r2SCAN run on Br₂Cl₄Cs₂Zr (space group C2/m, no. 12) finished: average distance from the Zr site to its 6 nearest neighbors = 2.532 Å